First-principles data

According to DFT (r2SCAN), Rb₂PdCd₂Cl₈ (rubidium palladium cadmium chloride) (C2/m, #12) has a mean distance from Cd to its 2 nearest neighbours of 2.475 Å.
According to rVV10, CdHg₅S₄Se₂ (P1, #1) has a mean distance from Cd to its 2 nearest neighbours of 2.608 Å.
At the rVV10 level, ordered Cd₀.₅Hg₀.₅O (Pmmn, #59) shows a mean distance from Cd to its 2 nearest neighbours of 2.377 Å.